Computed values

Task: estimate the r2SCAN+rVV10 result for a free-standing (001) film of 6 cation layers cut from monoclinic (P21/c) Hf0.5Zr0.5O2 (Hf and Zr in alternate planes, 2×1 cell, bare, doped with 2 Lu for Hf and 1 O vacancy per 53 Å² cell, dopants in the middle layers) (remark: not checked against measurements; the k-mesh can miss a band edge; 4f levels left out).
Answer: ionization energy of the face with the higher pre-doping vacuum level 7.99 eV, ionization potential, face with the lower vacuum level before doping 7.35 eV, χ at the face whose vacuum level was higher before doping 3.96 eV, χ at the face whose vacuum level was lower before doping 3.32 eV and computed energy gap (counting any surface states) 4.03 eV

Q: What does RPBE at r2SCAN's lattice give for the B_Ga–V_As pair in cubic GaAs (charge +1, Cs symmetry, local vibrational mode: the 2nd highest of 3)?
A: The vibrational wavenumber in the harmonic approximation using a cell with 64 sites and a single k point is 624 1/cm.